DFT results

## zincblende GaP, Zr_Ga center, charge -1, spin 1, about Td symmetry, nucleus: Zr with 4 P at 2.51 to 2.52 Å, part of the defect and with the most spin
DD-PBE0 on HSE06 geometries results
remark: not checked against measurements; a mean over unlike nuclei or directions
⁹¹Zr quadrupole coupling constant CQ: 0.00 MHz

## baddeleyite (ZrO2), Ga_Zr–v_O pair, charge 0, spin 1/2, on the O site with 3 Zr at a mean 2.09 Å, about C1 symmetry, nucleus: Zr with 6 O at 2.04 to 2.26 Å, with the most spin
PBEsol on HSE06 geometries results
remark: not checked against measurements; this charge is never the stable one
⁹¹Zr quadrupole coupling constant CQ: -57.1 MHz